Computed values

Task: estimate the transition-state theory on HSE06-D3(BJ)//r2SCAN+rVV10 result for the reaction O-Ni(acac)* + H2 → O-NiH* + Hacac (co-reactant's ligand exchange; following O-H* + Ni(acac)2 → O-Ni(acac)* + Hacac; the grafted Ni is bonded to one O and one OH of the surface) on α-cristobalite SiO2(101) with 4.9 single silanols per nm² (1.63 nm² cell) (remark: r2SCAN+rVV10 missed its lab check on barriers; the products lie above the transition state).
Answer: log10 of the rate of crossing the barrier in s⁻¹ (from the gas at 1 Torr, per free site, 100 °C) -15.2, log10 of the rate of crossing the barrier in s⁻¹ (from the gas at 1 Torr, per free site, 200 °C) -11.3, log10 of the rate of crossing the barrier in s⁻¹ (from the gas at 1 Torr, per free site, 300 °C) -8.7 and log10 of the rate of crossing the barrier in s⁻¹ (from the gas at 1 Torr, per free site, 400 °C) -6.9

Q: What does transition-state theory on RPBE//r2SCAN+rVV10 give for the ligand transfer F* + Htfac → tfac* + HF (tfac = trifluoroacetylacetonate), which hands tfac to a top Hf atom (originally bonded to 5 F and 3 O) on fluorine-terminated m-HfO2(-111) with a F surface density of 18.3 nm⁻² (1.31 nm² surface cell) (remark: r2SCAN+rVV10 missed its lab check on barriers; the barrier may be largely the molecule's release from another site; the starting site has a lower form; the surface is metastable, as it has a lower form)?
A: The log10 of the rate of crossing the barrier in s⁻¹ (from the gas at 1 Torr, per free site, 150 °C) is -29.4, the log10 of the rate of crossing the barrier in s⁻¹ (from the gas at 1 Torr, per free site, 250 °C) is -23.8 and the log10 of the rate of crossing the barrier in s⁻¹ (from the gas at 1 Torr, per free site, 350 °C) is -20.0.

Task: estimate the transition-state theory on RPBE//r2SCAN+rVV10 result for the etch step (*Si)3SiH + NF2(g) → (*Si)3Si• + NHF2(g) (NF2• taking H) on hydrogen-terminated silicon (111) with one Si-H bond per top-layer atom (1.15 nm² surface cell) (remark: r2SCAN+rVV10 missed its lab check on barriers; semilocal DFT tends to lower or remove radicals' barriers).
Answer: log10 of the rate of crossing the barrier in s⁻¹ (from the gas at 1 Torr, per free site, 25 °C) -6.2, log10 of the rate of crossing the barrier in s⁻¹ (from the gas at 1 Torr, per free site, 250 °C) -2.4 and log10 of the rate of crossing the barrier in s⁻¹ (from the gas at 1 Torr, per free site, 600 °C) -0.2

Q: What does transition-state theory on rev-vdW-DF2//r2SCAN+rVV10 give for the reaction GeCl2(g) + H* → GeHCl2* (insertion in a surface bond) at a surface Ge atom on Ge(001)-2x1:H (2.56 nm² surface cell) (remark: not checked against measurements)?
A: The log10 of the rate of crossing the barrier in s⁻¹ (from the gas at 1 Torr, per free site, 300 °C) is -3.9, the log10 of the rate of crossing the barrier in s⁻¹ (from the gas at 1 Torr, per free site, 400 °C) is -3.1, the log10 of the rate of crossing the barrier in s⁻¹ (from the gas at 1 Torr, per free site, 500 °C) is -2.5, the log10 of the rate constant of crossing the barrier in s⁻¹ (from the adsorbed state, 300 °C) is 2.5, the log10 of the rate constant of crossing the barrier in s⁻¹ (from the adsorbed state, 400 °C) is 4.0 and the log10 of the rate constant of crossing the barrier in s⁻¹ (from the adsorbed state, 500 °C) is 5.2.

Q: What does transition-state theory on r2SCAN+rVV10 give for the reaction O-H* + ZnEt2 → O-ZnEt* + C2H6 (first ligand exchange) on Si0.5Ge0.5(100), with OH on each dimer's Si and H on its Ge, on alternate sides of the row (1.22 nm² cell) (remark: this method missed its lab check on barriers; one random arrangement of the alloy)?
A: The log10 of the rate of crossing the barrier in s⁻¹ (from the gas at 1 Torr, per free site, 100 °C) is 0.6, the log10 of the rate of crossing the barrier in s⁻¹ (from the gas at 1 Torr, per free site, 200 °C) is 0.4, the log10 of the rate of crossing the barrier in s⁻¹ (from the gas at 1 Torr, per free site, 300 °C) is 0.3, the log10 of the rate of crossing the barrier in s⁻¹ (from the gas at 1 Torr, per free site, 400 °C) is 0.3, the log10 of the rate constant of crossing the barrier in s⁻¹ (from the adsorbed state, 100 °C) is 3.2 and the log10 of the rate constant of crossing the barrier in s⁻¹ (from the adsorbed state, 200 °C) is 5.2.

Q: What does transition-state theory on HSE06-D3(BJ)//r2SCAN+rVV10 give for the reaction PH3(g) → PH2* + H* (dissociative adsorption; PH2 goes to the Ga atom and H to the As atom) at two bonded surface atoms (bare Ga and bare As) on clean GaAs(110) (ε_∥ = +1.5%) (1.39 nm² surface cell) (remark: r2SCAN+rVV10 missed its lab check on barriers)?
A: The log10 of the rate of crossing the barrier in s⁻¹ (from the gas at 1 Torr, per free site, 400 °C) is -0.8, the log10 of the rate of crossing the barrier in s⁻¹ (from the gas at 1 Torr, per free site, 550 °C) is -0.2, the log10 of the rate of crossing the barrier in s⁻¹ (from the gas at 1 Torr, per free site, 700 °C) is 0.3, the log10 of the rate constant of crossing the barrier in s⁻¹ (from the adsorbed state, 400 °C) is 2.6, the log10 of the rate constant of crossing the barrier in s⁻¹ (from the adsorbed state, 550 °C) is 4.4 and the log10 of the rate constant of crossing the barrier in s⁻¹ (from the adsorbed state, 700 °C) is 5.7.

Q: What does transition-state theory on HSE06-D3(BJ)//r2SCAN+rVV10 give for the etch step CHF3(g) → CF2 (on 1 C and 1 Si) + F (on 1 Si) + H (on 1 C) (CHF3 breaking its C-F bond) on bare 4H-SiC(11-20) (1.07 nm² cell) (remark: not checked against measurements; other bonds change too)?
A: The log10 of the rate of crossing the barrier in s⁻¹ (from the gas at 1 Torr, per free site, 25 °C) is 4.6, the log10 of the rate of crossing the barrier in s⁻¹ (from the gas at 1 Torr, per free site, 250 °C) is 3.4, the log10 of the rate of crossing the barrier in s⁻¹ (from the gas at 1 Torr, per free site, 600 °C) is 3.0, the log10 of the rate constant of crossing the barrier in s⁻¹ (from the adsorbed state, 25 °C) is 9.2, the log10 of the rate constant of crossing the barrier in s⁻¹ (from the adsorbed state, 250 °C) is 10.6 and the log10 of the rate constant of crossing the barrier in s⁻¹ (from the adsorbed state, 600 °C) is 11.4.

Q: What does transition-state theory on rev-vdW-DF2//r2SCAN+rVV10 give for the reaction H2S(g) → SH* + H* (dissociative adsorption) at the two atoms of one dimer (bare As and bare As) on clean InAs(001) with the β2(2×4) reconstruction (topmost dimer, cell area 2.96 nm²) (remark: r2SCAN+rVV10 missed its lab check on barriers; the saddle may be that of another motion)?
A: The log10 of the rate of crossing the barrier in s⁻¹ (from the gas at 1 Torr, per free site, 400 °C) is -2.1, the log10 of the rate of crossing the barrier in s⁻¹ (from the gas at 1 Torr, per free site, 550 °C) is -1.3, the log10 of the rate of crossing the barrier in s⁻¹ (from the gas at 1 Torr, per free site, 700 °C) is -0.7, the log10 of the rate constant of crossing the barrier in s⁻¹ (from an intermediate, 400 °C) is 3.4, the log10 of the rate constant of crossing the barrier in s⁻¹ (from an intermediate, 550 °C) is 5.0 and the log10 of the rate constant of crossing the barrier in s⁻¹ (from an intermediate, 700 °C) is 6.1.

Task: estimate the transition-state theory on r2SCAN+rVV10 result for the reaction AsH3(g) + Cl* → AsH2* + HCl(g) (exchange with a surface group; the molecule's H atom bonds to the surface group's Cl atom, and the rest of the molecule stays on the surface) at a surface In atom on otherwise bare InP(110) (next to an H-covered P atom, in-plane cell area 1.47 nm²) (remark: not checked against measurements; the barrier may be largely the molecule's release from another site; the products lie above the transition state; the saddle may be that of another motion).
Answer: log10 of the rate of crossing the barrier in s⁻¹ (from the gas at 1 Torr, per free site, 400 °C) -0.4, log10 of the rate of crossing the barrier in s⁻¹ (from the gas at 1 Torr, per free site, 550 °C) 0.3, log10 of the rate of crossing the barrier in s⁻¹ (from the gas at 1 Torr, per free site, 700 °C) 0.8, log10 of the rate constant of crossing the barrier in s⁻¹ (from the adsorbed state, 400 °C) 3.9, log10 of the rate constant of crossing the barrier in s⁻¹ (from the adsorbed state, 550 °C) 5.6 and log10 of the rate constant of crossing the barrier in s⁻¹ (from the adsorbed state, 700 °C) 6.8